cyclo[CCCH2CH2CCHCH2CH2]_ad + O_ad → cyclo[CCCH2CH2CHCCH2CH]_ad + OH_ad on the (211) surface of Ir / rev-vdW-DF2 (remark: not checked against measurements) / reaction energy (each species adsorbed separately): 0.02 eV
alpha-quartz silica (P3_221), C at the Si position adjacent to interstitial Cu, charge +1 / DFT (r2SCAN) (remark: such values missed their lab check) / initial-state O 1s binding-energy shift from the perfect crystal (mean over 2 atoms 1.2 Å from the defect's centre): 2.08 eV / initial-state O 1s binding-energy shift from the perfect crystal (mean over 2 atoms 2.4 Å from the defect's centre): 1.67 eV / initial-state Si 2p binding-energy shift from the perfect crystal (one atom 2.7 Å from the defect's centre): 1.26 eV / initial-state Si 2p binding-energy shift from the perfect crystal (one atom 2.8 Å from the defect's centre): 1.23 eV / initial-state O 1s binding-energy shift from the perfect crystal (one atom 3.1 Å from the defect's centre): 0.83 eV / initial-state O 1s binding-energy shift from the perfect crystal (mean over 2 atoms 3.3 Å from the defect's centre): 1.67 eV